Computed values

crystal & space group & theory & magnetization M [μB per atom] \\
\hline
Th$_7$C$_3$O$_2$ & Immm, orthorhombic & DFT (r2SCAN) & 0.0 \\
AlLaCO & P4/nmm, tetragonal & DFT (r2SCAN) & 0.0 \\
GeCH$_6$ & Cmc2$_1$, orthorhombic & r²SCAN+D4 & 0.0 \\
Cs2SbBr6 & Fm-3m & HSEsol & 0.0 \\
SnHgSr$_2$ & Fm$\bar{3}$m, cubic & DFT (PBE) & 0.0 \\
Ga$_3$Fe$_2$ & P4/m, tetragonal & DFT (r2SCAN) & 0.8 \\
Li2YNiSi2 & Cmcm & DFT (PBE) & 0.0 \\
Sr2AsCl & R-3m & HSEsol & 0.0 \\